Calculated properties

1. CaMoO₄ [P4/nbm, tetragonal]: DFT-PBEsol median energy of optical excitations 7.033 eV
2. CuGaSiTe4 [I-4], on the lattice of CuInSiTe4: mTASK directional harmonic mean hole mass ⟨1/mh*⟩⁻¹ 0.570 m_0
3. Ti₂NbNi₃Cu₃Al₃ [Imm2, orthorhombic], at 15 GPa: vdW-DF-C09 N(E) within ~0.4 eV of EF 0.348 states/eV per atom
4. Bi₂Te₃ [P3̄m1, trigonal], under biaxial strain of -2% in the (0001) plane: HSE06+D3 unit cell dimension a 4.277 angstrom, unit-cell edge length c 10.94 angstrom, ρ_calc 7.671 g/cm³, mean nearest-neighbor separation 3.065 angstrom, minimum distance from Te to its nearest neighbors 3.024 angstrom, longest Te–neighbour distance in the first coordination sphere 3.227 angstrom; vs experimental value: unstrained Bi2Te3 (tellurobismuthite, R-3m): density = 7.74 g/cm³
5. Ti₆C₃N [C2, monoclinic]: DFT-r2SCAN mean Ti-site bond distance (CN = 4) 2.120 angstrom
6. Cd2BiSbO6 [R-3]: DFT-r2SCAN strong optical absorption onset E_onset at 10 μm⁻¹ 3.224 eV, reflectivity R(λ = 589 nm) 16.46 %, index of refraction at 589 nm 2.365, k (589 nm) 0.000, index of refraction at 193 nm 1.949, k (193 nm) 1.023
7. NiPdPt6Ge4 [Pm]: rev-vdW-DF2 N(E) within ~0.4 eV of EF 0.304 states/eV per atom
8. KTaO₂ [P6₃/mmc, hexagonal]: DFT-PBEsol ρ_calc 8.430 g/cm³, mean nearest-neighbor separation 2.259 angstrom, unit cell dimension a 2.989 angstrom, unit-cell edge length c 12.84 angstrom, mean K-site bond distance (CN = 6) 2.586 angstrom
9. Cs₂MgPbP₂ [P4̄m2, tetragonal]: DFT-r2SCAN N(E) within ~0.2 eV of EF 0.193 states/eV per atom
10. LaAu2CdGa2 [P-3m1], +3% uniaxial strain along [0001], other dimensions held: DFT-r2SCAN mean nearest-neighbor separation 2.775 angstrom, minimum distance from La to its nearest neighbors 3.302 angstrom, longest La–neighbour distance in the first coordination sphere 3.768 angstrom
11. Ru₄CoNi₃ [Imm2, orthorhombic]: vdW-DF (remark: doubtful: it includes the strain energy of another functional's geometry) formation energy 0.20 eV/atom
12. HfZr3Co2 [Fd-3m]: DFT-PBE atomic volume 18.5 Å3/atom